Calculated properties

With LDA, we obtain for tetragonal SiS2 in I-42d (+0.75% biaxial strain in the (001) plane) a strain component in the direction normal to (001) of -0.890 %.

With PBEsol, we obtain for CaLa2S4 in I-42d (+2% biaxial strain in the (001) plane) a strain component in the direction normal to (001) of -1.286 %.

With PBE, we obtain for rutile SnO2 in P42/mnm (+1% biaxial strain in the (001) plane) a strain component in the direction normal to (001) of -0.651 %.

With PBEsol, we obtain for Y2BiO2 in I4/mmm (-0.75% biaxial strain in the (001) plane) a strain component in the direction normal to (001) of 0.479 %.

With PBEsol, we obtain for GaBP$_{2}$ in P$\bar{4}$m2 (-1% equibiaxial strain in (001)) a strain component in the direction normal to (001) of 0.634 %.

Calculations on Ba$_{2}$TiSnO$_{6}$ in P4/mmm (+0.75% equibiaxial strain in (001)) with PBE yield a strain component in the direction normal to (001) of -0.514 %.

Calculations on Cu$_{2}$InAlS$_{4}$ in I$\bar{4}$ (+1% equibiaxial strain in (001)) with PBE yield a strain component in the direction normal to (001) of -1.245 %.

Calculations on RuIrGeSi in P4mm (-0.5% biaxial strain in the (001) plane) with PBEsol yield a strain component in the direction normal to (001) of 0.547 %.

Calculations on Zr2Ga3Al3 in I-4m2 (+0.8% biaxial strain in the (001) plane) with PBEsol yield a strain component in the direction normal to (001) of -0.406 %.

Calculations on CuGaCd in Pmmm (-2.25% equibiaxial strain in (001)) with PBEsol (remark: doubtful) yield a strain component in the direction normal to (001) of 1.444 %.

With PBEsol, we obtain for HfZrGe$_{2}$O$_{8}$ in P422 (+1.2% equibiaxial strain in (001)) a strain component in the direction normal to (001) of -0.734 %.

Calculations on KCoO$_{2}$ in I$\bar{4}$ (-1.5% equibiaxial strain in (001)) with PBE yield a strain component in the direction normal to (001) of 3.124 %.

With PBE, we obtain for Sr$_{2}$TiNbO$_{6}$ in P4/mmm (-3% equibiaxial strain in (001)) a strain component in the direction normal to (001) of 1.877 %.

With PBE, we obtain for Pb$_{4}$SnSe$_{5}$ in I4/mmm (+2% equibiaxial strain in (001)) a strain component in the direction normal to (001) of -0.409 %.

With PBEsol, we obtain for Co2Ge2Sm in I4/mmm (under biaxial strain of -1.6% in the (001) plane) a strain component in the direction normal to (001) of 1.710 %.

With PBE, we obtain for tetragonal lanthanum orthoniobate (+1% equibiaxial strain in (001)) a strain component in the direction normal to (001) of -0.877 %.

Calculations on Pb$_{2}$HfSnO$_{6}$ in P4/m (-1.5% equibiaxial strain in (001)) with PBEsol yield a strain component in the direction normal to (001) of 1.142 %.

With PBEsol, we obtain for KLaMg$_{2}$O$_{4}$ in P4/mmm (+1.5% equibiaxial strain in (001)) a strain component in the direction normal to (001) of -0.543 %.

With PBEsol, we obtain for gamma-SnF2 in P41212 (+2% biaxial strain in the (001) plane) a strain component in the direction normal to (001) of -0.964 %.

With r2SCAN, we obtain for famatinite Cu$_{3}$SbS$_{4}$ in I$\bar{4}$2m (-1% equibiaxial strain in (001)) a strain component in the direction normal to (001) of 1.238 %.

Calculations on ordered Ta$_{0.5}$Nb$_{0.5}$Al$_{3}$ in P4/mmm (+1% equibiaxial strain in (001)) with PBEsol yield a strain component in the direction normal to (001) of -0.375 %.

With PBEsol, we obtain for Na$_{2}$Mg$_{5}$Sn$_{3}$ in I4/mmm (+0.75% equibiaxial strain in (001)) a strain component in the direction normal to (001) of -0.963 %.

Calculations on Ba$_{2}$TiRuO$_{6}$ in P4/mmm (-2% equibiaxial strain in (001)) with PBEsol yield a strain component in the direction normal to (001) of 1.445 %.

With PBEsol, we obtain for stannite Cu2HgSiTe4 in I-42m (-1.2% biaxial strain in the (001) plane) a strain component in the direction normal to (001) of 1.540 %.

Calculations on MgScS$_{2}$I in I$\bar{4}$m2 (+0.75% equibiaxial strain in (001)) with r2SCAN yield a strain component in the direction normal to (001) of -0.803 %.

Calculations on Pb2HfTiO6 in P4mm (+0.8% biaxial strain in the (001) plane) with PBE yield a strain component in the direction normal to (001) of -1.558 %.

With PBEsol, we obtain for Zr$_{2}$FeBiTe$_{2}$ in P$\bar{4}$m2 (+3% equibiaxial strain in (001)) a strain component in the direction normal to (001) of -2.583 %.

With PBEsol, we obtain for Zr$_{2}$GeSiS$_{2}$ in P$\bar{4}$m2 (+0.8% equibiaxial strain in (001)) a strain component in the direction normal to (001) of -0.436 %.

With PBEsol, we obtain for TiMoRh$_{3}$Co$_{3}$ in P4mm (+0.8% equibiaxial strain in (001)) a strain component in the direction normal to (001) of -0.768 %.

With PBE, we obtain for Mo$_{5}$Ge$_{3}$ in I4/mcm (-0.8% equibiaxial strain in (001)) a strain component in the direction normal to (001) of 0.636 %.

With r2SCAN, we obtain for K$_{2}$Au$_{3}$ in Immm (+3.6% equibiaxial strain in (001)) a strain component in the direction normal to (001) of -2.533 %.

With PBEsol, we obtain for chromium(III) nitride (CrN) in I4/mmm (+1% equibiaxial strain in (001)) a strain component in the direction normal to (001) of -0.280 %.